Computed values

compound	space group	system	functional	remark	result
a free-standing (111) film of 6 cation layers cut from polar orthorhombic (Pca21) HfO2	-	polar axis c, 1×2 cell, with 2 × (OH⁻ added on the positive face and H⁺ added on the negative face), doped with 1 Si for Hf per 90 Å² cell, dopants in the outermost cation layer at the polarization's negative face	PBEsol on r²SCAN+rVV10 geometries	not checked against measurements; sensitive to the arrangement of H	doping-induced change in the vacuum level difference (positive polar surface minus negative polar surface) -0.28 eV
alpha-quartz GeO2	P3121	Y on Ge's site, charge +1, spin 1, about C1 symmetry, nucleus: Ge with 4 O at 1.73 to 1.78 Å, 1.78 Å from the atom with the most spin	HSE06 hybrid DFT	a lower, rearranged state exists; the ground state is unsure	C_Q(⁷³Ge) -9.60 MHz; asymmetry parameter η 0.85; Voronoi atomic spin population ρ -0.005 electrons; s-orbital spin population in the atom's PAW sphere -0.008 electrons; atomic p spin population ρ_p (PAW sphere) -0.012 electrons; N_d↑ − N_d↓ in the atom's PAW sphere 0.007 electrons
NbAs	I41md	free-standing 2.95 nm thick (001) film, 20 atomic layers, unlike faces with the top one Nb-terminated, with 8.3 O atoms/nm² adsorbed in an ordered layer on the top face, 300 K, current along the more conductive in-plane <100> axis	PBEsol on rescaled r²SCAN geometries	not checked against measurements	ballistic conductance divided by width (G_b/W) 6.93 G₀/nm; ballistic electrical conductance divided by cross-section area 0.184 ×10¹⁵ S/m²; conductance per unit cross section relative to bulk in the ballistic limit 3.39; ratio of electrical conductivity to that of the bulk for a common constant relaxation time 2.81; fraction of the adsorbate-free film's ballistic conductance along the same lattice direction 0.769
reaction Co(Me-amd)2* + H* → Co(Me-amd)* + HMe-amd* on Si-terminated CoSi2(111) precovered with 8.1 H per nm²	-	1.49 nm² cell, HMe-amd: N,N'-dimethylacetamidine, Me-amd: N,N'-dimethylacetamidinate	harmonic transition-state theory on r²SCAN+rVV10//rev-vdW-DF2	the same calculation in rev-vdW-DF2 missed its lab check on clean surfaces' barriers; it may split as it lands; the layer has a lower arrangement that the search missed; may be too fast, as any rise to the separated fragments isn't counted	log10 of the site-normalized forward rate constant in s⁻¹ at unit coverages, 200 °C 2.5; log10 of the site-normalized forward rate constant in s⁻¹ at unit coverages, 300 °C 4.3; log10 of the site-normalized forward rate constant in s⁻¹ at unit coverages, 400 °C 5.6
fluorine-covered silicon (111) surface	-	reaction H(g) + F* → HF(g) (abstraction by a radical) at a surface Si atom, lateral cell area of 1.15 nm²	HSE06-D3(BJ)//r²SCAN+rVV10 with a CCSD(T) cluster correction	r2SCAN+rVV10 missed its lab check on barriers	transition-state energy relative to the adsorbed state 1.26 eV; saddle-point energy relative to the separated reactants 1.25 eV; reverse barrier from the adsorbed products 1.76 eV; maximum uphill energy along the full pathway through desorption, from any state to any later one 1.26 eV
cubic Y2O3	Ia-3	N on O's site next to N on O's site, charge +2, spin 1, about C2 symmetry, nucleus: O with 4 Y at 2.28 to 2.32 Å, 2.92 Å from the atom with the most spin, mean of 2 alike	PBEsol on HSE06 geometries	-	¹⁷O A_iso -1.82 MHz; ¹⁷O anisotropic hfi parameter (A∥ − a)/2 -1.66 MHz; nuclear quadrupole coupling constant of ¹⁷O -0.83 MHz; Voronoi atomic spin population ρ 0.021 electrons
chlorine incorporated in place of oxygen in an amorphous oxide of In, Ga and Zn in the atomic ratio 5:1:6	-	O site originally coordinated by three Zn at 1.94, 1.97 and 2.03 Å and one In at 2.10 Å	r2SCAN meta-GGA	a learned potential made the glass; not checked against measurements; one site in one model; includes a lasting rearrangement of the glass	Fermi level, counted upwards from the conduction band minimum, at which the ion takes two electrons and parts into a neutral O vacancy and a distant ion (charge +1) 1.28 eV
β-PbF₂(111) surface	-	reaction Pb* + 2 F* + H2(g) → Pb vacancy + PbHF(g) + HF(g) at a top Pb atom (originally bonded to 7 F), A = 1.35 nm² per surface cell	ωB97M-V//r²SCAN+rVV10	r2SCAN+rVV10 missed its lab check on which materials etch; may include a rearrangement of the surface; the vacancy's form may be peculiar to r2SCAN+rVV10	total reaction energy per atom removed 4.00 eV
baddeleyite-type hafnium(IV) oxide	-	sulfur–lutetium complex (S(O)–Lu(Hf)), charge 0, spin 1/2, on the O site with 3 Hf at a mean 2.08 Å, about C1 symmetry, nucleus: O with 3 Hf at 2.06 to 2.23 Å and 1 S at 2.35 Å, 2.35 Å from the atom with the most spin	DD-PBE0 on HSE06 geometries	this charge is never the stable one	¹⁷O A_iso -52.6 MHz; ¹⁷O anisotropic hfi parameter (A∥ − a)/2 -46.1 MHz; nuclear quadrupole coupling constant of ¹⁷O -3.10 MHz; Voronoi atomic spin population ρ 0.275 electrons
α-cristobalite SiO₂(101) with a single-silanol density of 4.9 nm⁻²	-	band of the bend of OH bonded to Si (mixed with the Si-O stretch of OH bonded to Si; motion of the slab's own bonds; the lower in wavenumber of 2 such; one mode per cell) at the reacting site before the step O-SiMe3* + Al2Me6 → O-Al2Me5* + SiMe4 (earlier: SiMe3(NMe2) binds at O-H and loses NMe2 as HNMe2), A_cell = 1.6 nm²	r²SCAN+rVV10	-	share of the assigned vibration in the band 38 %
InGaZnO4 (R3m) with Br on 1.56% of the O sites (7.7×10²⁰ cm⁻³)	-	crystal with Ga and Zn in separate layers, periodic array of neutral dopants, site beside 1 Ga and 3 Zn, at the undoped r2SCAN lattice, no spin-orbit coupling	r2SCAN meta-GGA	the same calculation in HSE06 missed its lab check	Drude effective mass in the c direction of the dopant-free host with the same number of electrons in rigid bands 0.395 m0; optical effective mass normal to c of the undoped host at the same electron density in the rigid-band approximation 0.389 m0
GaSb (gallium(III) antimonide)	#216	copper on the gallium sublattice at the Sb-core 90° Shockley partial dislocation, Burgers vector 1/6⟨112⟩, line along ⟨110⟩, glide plane (111), core structure: glide set, with the double-period reconstruction, one defect per 17.3 Å of line	HSE06 on r²SCAN geometries	the same calculation in r2SCAN missed its lab check in Si; includes the potential of a charged line, which depends on the cell; an electronic state is unsure	defect–dislocation interaction energy, attraction counted as positive, Fermi energy 0.1 eV above the valence band edge 0.83 eV; defect–dislocation interaction energy, attraction counted as positive, Fermi energy 0.58 eV above the valence band edge 0.91 eV
clean Cu(111)	-	C atom (bonded to H and 2 C; one of 4 alike) of intact adsorbed benzotriazole, 1.14 nm⁻² coverage	r²SCAN ΔSCF on r²SCAN+rVV10 geometries	not checked against measurements	core-level C 1s binding-energy shift (relative to C bonded to H and 2 C in gaseous benzotriazole, a mean over 4 such atoms, after adding the adsorbate-free surface's work function) -1.25 eV; initial-state part of the C 1s shift (relative to C bonded to H and 2 C in gaseous benzotriazole, a mean over 4 such atoms, after adding the adsorbate-free surface's work function) 1.51 eV; final-state (screening) part of the C 1s shift (relative to C bonded to H and 2 C in gaseous benzotriazole, a mean over 4 such atoms, after adding the adsorbate-free surface's work function) -2.76 eV
MgZnO2 (Pmc21) with Ce on 12.5% of the Mg sites (2.6×10²¹ cm⁻³)	-	ordered alloy, periodic array of neutral dopants, at the undoped r2SCAN lattice, no spin-orbit coupling	HSE06 on r²SCAN geometries	not checked against measurements	band velocity renormalization v/v_undoped at the Fermi surface (corrected for Brillouin-zone folding) 0.98; unfolded spectral weight at the Fermi wave vector k_F 88 %; site-projected band weight on Ce (Fermi surface) 8.8 %; projected weight of the undoped band on the atom to be replaced, at the Fermi surface 1.1 %
tetragonal (P42/nmc) Hf0.5Zr0.5O2 with Al on 6.25% of the cation sites and Cl on 3.12% of the anion sites	-	stress-free, one quasi-random Hf15Zr15Al2O62Cl2 cell	r2SCAN meta-GGA	the same calculation in r2SCAN+rVV10 missed its lab check	energy difference from the polar Pca2_1 phase, E − E(Pca2_1) 28.5 meV per formula unit
gaseous MoCl2(CO)3	-	name: tricarbonyldichloromolybdenum	binary-encounter-Bethe (BEB) theory on G0W0 levels//ωB97X-D3(BJ)	not checked against measurements; a ground state's spin is unsure	total ionization cross section at an incident electron energy of 10 eV 0.286 Å²; total ionization cross section at an incident electron energy of 12 eV 0.922 Å²; total ionization cross section at an incident electron energy of 15 eV 3.14 Å²; total ionization cross section at an incident electron energy of 20 eV 7.31 Å²; total ionization cross section at an incident electron energy of 30 eV 13.8 Å²; total ionization cross section at an incident electron energy of 50 eV 19.3 Å²
protolytic ligand substitution of RhF₆(g) with CH₃C(O)OH(g) that produces Rh(CH₃C(O)O)F₅(g) and releases HF(g)	-	-	r²SCAN-D4//ωB97X-D3(BJ)	the same calculation in ωB97M-V missed its lab check on activation energies	enthalpic barrier on the quartet potential energy surface at 298 K with respect to infinitely separated reactants 58.9 kJ mol⁻¹
cubic SrTiO3 (Pm-3m) with F on 1.23% of the O sites (6.2×10²⁰ cm⁻³)	-	periodic array of neutral dopants, at the undoped r2SCAN lattice, no spin-orbit coupling	r2SCAN meta-GGA	the same calculation in HSE06 missed its lab check; forms that distort the whole host were lower	Fermi level relative to the valence band maximum 2.468 eV; optical effective mass of the conduction electrons 0.737 m0; Drude plasma frequency 1.08 eV
one adsorbed Pd atom at a B-type step (triangular, {111}-like step face) on Pd(111)	-	-	r²SCAN+rVV10	this method missed its lab check on barriers; the slab's magnetism may be an artefact	upper-terrace diffusion barrier (hopping) 0.130 eV; barrier to adatom hopping along the ascending step edge, on the lower terrace side 0.487 eV; energy barrier for an adatom at the upper step edge to hop down to the lower terrace 0.657 eV; ΔE_ES for the hopping mechanism, E_TS(descent) − E_TS(terrace) 0.617 eV; step-descent barrier by exchange, from the upper step edge 0.231 eV; ESB for descent by exchange (descent transition state relative to terrace transition state) 0.190 eV
TiF₄(ads) → TiF₃(ads) + F(ads) on Al-terminated Al₃Ti(110), CH₃-precovered at 7.1 nm⁻²	-	lateral cell area: 1.4 nm²	optB88-vdW//rev-vdW-DF2	the same calculation in rev-vdW-DF2 missed its lab check on clean surfaces' barriers; the surface itself rearranges; the layer rearranges into a lower form than its reference; an adsorbed state may be short-lived; the layer has a lower arrangement that the search missed; counts from the reactant's rearranged layer; the top may be too high, as its layer is in a higher form than the reactant's; the search may have missed a lower arrangement of the layer; the layer is metastable	transition-state energy relative to the adsorbed reactant 1.33 eV
CoAl (cobalt monoaluminide)	#221	random distribution of aluminum vacancies, 2.8 per 100 lattice sites, i.e. 6% of the Al sublattice, ferromagnetic initialization	DFT (PBEsol)	-	ρ 6.31 g/cc; ΔV/V_0 vs. the defect-free crystal with equal site count (uncertainty ≥ 0.5 percentage points) -1.1 %
theta-aluminum(III) oxide	-	hydrogen–fluorine complex (Hᵢ–F(O)), charge -1, spin 1/2, on the O site with 3 Al at a mean 1.83 Å, about C1 symmetry, nucleus: Al with 3 O at 1.76 to 1.80 Å and 1 F at 1.93 Å, with the most spin	r²SCAN on HSE06 geometries	this charge is never the stable one	²⁷Al quadrupolar coupling constant 11.6 MHz; Voronoi atomic spin population ρ 0.327 electrons
elementary step CH₃NC(CH₃)O* + * → CH₃C(O)NCH₂* + H* on Co(0001)	-	-	optB88-vdW//rev-vdW-DF2	not checked against measurements	Δ_rE for separately adsorbed species 0.09 eV
RuAl (ruthenium monoaluminide)	#221	random distribution of aluminum vacancies, 2.8 per 100 lattice sites, i.e. 6% of the Al sublattice, ferromagnetic initialization	DFT (PBEsol)	relaxed without spin	site-averaged absolute magnetic moment 0.00 μB; maximum absolute atomic magnetic moment 0.01 μB